1. FeCoNiAl (P4mm): PET-OMat-S (machine-learned potential) lowest optical phonon at the zone centre (negative if imaginary) 182.6 cm⁻¹